Computed values

Crystal	Space group	Case	Functional	Result
ZnS	P3m1	Sn substituting for S (site 8 of 8), 12.5% Sn	DFT-HSE06	calculated HOMO-LUMO energy gap ΔEHL 0.000 eV
SnGeSeTe	R3m	(010) surface plane, 10.4 Å film	DFT-HSE06	calculated minimum vertical band gap 0.878 eV
phi-AgIn₂	I4/mcm	substitutional Ir impurity at the Ag site, 1 in 8	DFT-r2SCAN	substitutional energy -0.6 eV
MnFe₄Ni₅	P4/m	(110) surface plane, 7.8 Å film	PBEsol+DMFT	largest paramagnetic-state d-shell local moment at long times 3.346 μ_B; maximum short-time (τ = 0) d-shell moment 3.547 μ_B
Sn₃GeSi₂N₈	R3m	neutral Sn-on-Si antisite defect (4-fold site), 28-atom cell	DFT-PBEsol	calculated largest eigenvalue gap in the neighborhood of the Fermi level 1.056 eV; calculated HOMO-LUMO energy gap ΔEHL 1.056 eV
TaNi4Ga	C2/m	(010) surface, 15.5 Å film	r²SCAN+rVV10	calculated E_gap 0.0 eV
ZnW₂Cu₁₂	C2/m	-	DFT-HSE06	average DOS within approximately ±0.4 eV of the Fermi level 0.314 states/eV per atom
Cd3SSe2	P63mc	neutral Cd interstitial, 48-atom cell	DFT-r2SCAN	calculated HOMO-LUMO energy gap ΔEHL 0.000 eV